Computed values

## a-InGaZnO (In:Ga:Zn = 3:2:1), O atom (neighbours Ga at 1.88 Å (which has 4 O), Ga at 1.95 Å (5 O), In at 2.18 Å (6 O), Zn at 2.22 Å (5 O); 3.56 Å from the defect) at interstitial H (charge -1; as H on metal; nearest metals Ga at 1.6 Å, Zn at 1.8 Å, Ga at 2.9 Å, Ga at 3.2 Å and In at 3.4 Å)
DFT (r2SCAN) results
remark: such values missed their lab check; a learned potential made the glass; usually not the lowest form at this charge
¹⁷O quadrupolar coupling constant C_Q: 3.60 MHz
asymmetry ηQ of the quadrupole coupling tensor: 0.68

## a single Mg adatom at a close-packed step of Ta(110)
r2SCAN+rVV10 results
remark: the slab's magnetism may be an artefact
step-foot site energy referenced to the terrace: -0.459 eV

## hydroxylated monoclinic HfO2(-111), with 2.3 terminal OH and 2.3 bridging OH per nm², reaction Cr(CO)6 → Cr(CO)5* + CO (neutral ligand's displacement), 1.31 nm² cell
r2SCAN+rVV10 results
qB(reacting O, TS): -1.24 e
qB(reacting Cr, TS): 1.29 e
qB(reacting C, TS): 1.17 e

## α-alumina, N_O center
DFT (r2SCAN) results
remark: this charge state isn't settled
Bader charge of the N atom in charge state +4: 0.20 e